Computed values

DFT-r2SCAN run on TaWN2(100) (Pmn2_1), 4.6 Å thick layer (remark: doubtful: it includes the strain energy of another functional's geometry) finished: surface energy = 1.47 J/m2
CHGNet 0.3.0 (machine-learned potential) run on fcc Ag(111), 4.7 Å thick layer finished: surface energy = 0.48 J/m2 [experimental value: Ag (Fm-3m): mean surface energy = 1.14 J/m² (crystal-vapour)]
DFT-PBE run on rock salt NbC(001), 11.2 Å thick layer finished: surface energy = 1.43 J/m2 [experimental value: NbC (Fm-3m): mean surface energy = 2.35 J/m²]
DFT-r2SCAN run on epsilon-Au3In(100), 4.7 Å thick layer (remark: doubtful: it includes the strain energy of another functional's geometry) finished: surface energy = 0.64 J/m2
PET-MAD-S 1.6 (machine-learned potential) run on In2Sn (C2/m), (010) surface, 5.0 Å film finished: surface energy = 0.39 J/m2
DFT-PBEsol run on α-Ga2O3(0001) (R-3c), 13.4 Å thick layer finished: surface energy = 1.11 J/m2
DFT-PBE run on MoCr2Ge6(001) (C222), 20.0 Å thick layer (remark: doubtful) finished: surface energy = 1.09 J/m2
DFT-PBE run on TiGeO4(001) (P-42_1m), 17.6 Å thick layer (remark: doubtful: it includes the strain energy of another functional's geometry) finished: surface energy = 1.78 J/m2
DFT-PBE run on InSb(001) (Pa-3), 4.0 Å thick layer (remark: doubtful: it includes the strain energy of another functional's geometry) finished: surface energy = 0.19 J/m2
DFT-PBEsol run on MgBi2TiO6(11-20) (R-3), 8.5 Å thick layer finished: surface energy = 0.97 J/m2
PBE+D3(BJ) run on BeZn3S3Se(11-20) (R3m), 9.4 Å thick layer (remark: doubtful: it includes the strain energy of another functional's geometry) finished: surface energy = 0.54 J/m2
DFT-PBEsol run on In3Al2As5(100) (Imm2), 6.3 Å thick layer finished: surface energy = 0.68 J/m2
DFT-PBEsol run on NbWMo(010) (Fmm2), 9.1 Å thick layer (remark: doubtful: it includes the strain energy of another functional's geometry) finished: surface energy = 3.07 J/m2
CHGNet 0.3.0 (machine-learned potential) run on zinc blende InP(110), 6.2 Å thick layer finished: surface energy = 0.22 J/m2 [experimental value: surface energy = 0.86 J/m² ((110) face, fracture surface energy)]
PET-OMAD-S (machine-learned potential) run on wurtzite AlN(10-10) (P6_3mc), 8.1 Å thick layer finished: surface energy = 2.24 J/m2
DFT-PBEsol run on Hf4C3N (R-3m), (11-20) surface, 4.9 Å film finished: surface energy = 3.89 J/m2